With DFT-PBEsol, we obtain for a random distribution of S on the Ir sublattice of Ir (iridium) in No. 225 (c = 2.9/100 per lattice site) (remark: not fully relaxed) a typical spacing from one sulfur atom to the closest other sulfur atom of 4.51 Å, a typical nearest-neighbor distance from S to Ir of 2.33 Å and a typical spacing from one iridium atom to the closest other iridium atom of 2.69 Å.